DFT results

Formula & Symmetry & Functional & Modulus of rigidity (G) [GPa] & Young's modulus E [GPa] \\
\hline
hexagonal Y3Ni2PtAl3 & P-62m & r2SCAN & 31 & 85 \\
lanarkite-type Pb2O(SeO4) & - & r2SCAN+rVV10 & 19 & 50 \\